First-principles data

At the RPBE level, interstitial C at the coincident interface between θ-phase CuAl2(001) with Al termination and WC-prototype TaN(0001) with Ta termination (area per solute 1.08 nm², supercell with 3:15 surface cells, rotation angle 15°, in-plane strains in TaN of 0.1% and -3.7%) (remark: not checked against measurements; an idealized interface, with no sites tried inside the TaN) shows a ΔE_seg for the preferred segregation site, vs an interstitial site in bulk CuAl2 (<0 = bound) of -0.43 eV.